r2SCAN+rVV10 run on clean (110) surface of molybdenum, bis(dimethylamino)dimethylsilane adsorbed, surface cell area 1.12 nm² (remark: crowded by its periodic images) finished: non-dissociative adsorption energy (negative if bound) = -1.84 eV
optB88-vdW//r2SCAN+rVV10 run on clean (0001) surface of ruthenium, triethylaluminium adsorbed on a full inhibitor layer of aniline (bound by aniline → C6H6N* + ½ H2; 1.9 per nm²), surface cell area 1.57 nm² (remark: not checked against measurements) finished: non-dissociative adsorption energy (negative if bound) = -1.79 eV
r2SCAN+rVV10 run on NH₂/NH-terminated amorphous Si₃N₄ (4.3 NH₂/nm², 4.3 NH/nm²), (1-ethyl-1,4-cyclohexadiene)(ethylbenzene)ruthenium adsorbed on a full inhibitor layer of butanal (bound by butanal → C4H8O*; 0.9 per nm²), surface cell area 1.16 nm² (remark: not checked against measurements; one patch of a glass that a learned potential made; the slab has a lower form) finished: non-dissociative adsorption energy (negative if bound) = -1.05 eV
rev-vdW-DF2//r2SCAN+rVV10 run on a-HfO₂ (6.7 OH/nm²), MoO2Cl2 adsorbed on a full inhibitor layer of (dimethylamino)trimethylsilane (bound by SiMe3(NMe2) + H* → SiC3H9* + C2H7N; 2.5 per nm²), surface cell area 1.19 nm² (remark: not checked against measurements; one patch of a glass that a learned potential made) finished: non-dissociative adsorption energy (negative if bound) = -0.83 eV
optB88-vdW//r2SCAN+rVV10 run on a-TiO₂ (4.1 OH/nm²), Mo(CO)6 adsorbed, surface cell area 1.46 nm² (remark: not checked against measurements; one patch of a glass that a learned potential made) finished: non-dissociative adsorption energy (negative if bound) = -0.84 eV
HSE06-D3(BJ)//r2SCAN+rVV10 run on H/Ge(100)-(2×1) at one H per dimer atom, BCl3 adsorbed, surface cell area 1.28 nm² (remark: not checked against measurements) finished: non-dissociative adsorption energy (negative if bound) = -0.42 eV
ωB97M-V//r2SCAN+rVV10 run on a-Al₂O₃ (7.2 OH/nm²), H2 adsorbed on a full inhibitor layer of (diethylamino)trimethylsilane (bound by SiMe3(NEt2) + H* → SiC3H9* + C4H11N; 2.7 per nm²), surface cell area 1.11 nm² (remark: r2SCAN+rVV10 missed its lab check on layers' densities and losses; one patch of a glass that a learned potential made; the slab has a lower form) finished: non-dissociative adsorption energy (negative if bound) = -0.07 eV
optB88-vdW//r2SCAN+rVV10 run on clean TiN (100) facet, bis(ethylbenzene)molybdenum adsorbed on a full inhibitor layer of acetic acid (bound by AcOH → C2H3O2* + ½ H2; 5.6 per nm²), surface cell area 1.78 nm² (remark: not checked against measurements) finished: non-dissociative adsorption energy (negative if bound) = -0.74 eV